Simulation summary

Calculations on BaCr2TiO6 (Cmcm) with r²SCAN+U yield a mean atomic volume of 14.1 Å3/atom.
Calculations on GeSi2Se6 (Fdd2) with r²SCAN+rVV10 yield a total magnetic moment per atom of 0.00 μB/atom.
Calculations on Sc2SnO4 (Pnma) with r²SCAN+rVV10 yield a crystal density of 5.10 g cm⁻³, a decomposition energy ΔE_d (compound minus competing phases) of 160 meV atom⁻¹ and a cohesive energy per atom of 6.38 eV/atom.
Calculations on Li2CdGe3 (P3m1) with r2SCAN yield an E_form of -0.14 eV/atom.